{"compound": "monazite-type PrPO4", "method": "r2SCAN meta-GGA", "remark": "4f levels left out", "pressure derivative of the band gap [meV/GPa]": 34.9, "computed dE_g/d ln V [eV]": -4.22, "computed slope of the minimum direct gap vs. ln(V/V0) [eV]": -4.82, "inverse volume compressibility [GPa]": 121}
{"compound": "Cs2RbCo(CN)6", "space_group": "P21/c, no. 14", "method": "r2SCAN meta-GGA", "pressure derivative of the band gap [meV/GPa]": 49.6, "computed dE_g/d ln V [eV]": -0.76, "computed slope of the minimum direct gap vs. ln(V/V0) [eV]": -0.76, "inverse volume compressibility [GPa]": 15.2}